When the (0001) surface of Li2BaMg(PO4)2 (P-3) is calculated with r²SCAN, the ionization potential is 5.4 eV. When the (011) surface of NaSCN (Pnma) is calculated with r2SCAN+rVV10, the ionization potential is 6.1 eV.